First-principles data

| Formula | Space group | System | Theory | Average nearest-neighbour interatomic distance [Å] | Film thickness measured between the outermost atomic centers [Å] | Minimum atomic pair distance r_min [Å] |
|---|---|---|---|---|---|---|
| (100)-oriented CuAuCaGe2 surface | I-4m2, no. 119 | t_film = 4.2 Å | r2SCAN | 2.502 | 3.661 | 2.415 |
| gamma-LiFeO2 | I41/amd | (001) surface, 8.1 Å film | r2SCAN | 2.008 | 6.638 | 1.952 |
| (100)-oriented Ga4InSb5 surface | I-4, no. 82 | t_film = 14.7 Å | HSE06 | 2.698 | 13.76 | 2.628 |
| (11-20)-oriented InAsF6 surface | R-3, no. 148 | t_film = 7.6 Å | r2SCAN | 1.867 | 6.376 | 1.718 |